First-principles data

When triclinic C28H24Cu2N6O12 in P-1, no. 2 is calculated with r2SCAN+rVV10, the E_f is -0.27 eV per atom.
When tetragonal La2Pt6SiB in I4mm, no. 107 is calculated with r²SCAN, the hyperbolic bandwidth is 0.00 eV and the mean imaginary dielectric constant ε₂ due to interband transitions at wavelengths of 800 to 2500 nm is 28.